1. Ta9Sn2Pb (space group C2/m): r2SCAN meta-GGA (remark: doubtful) E_mix (ref. Ta3Sn and Ta3Pb, both P4/mmm) 0.223 meV/atom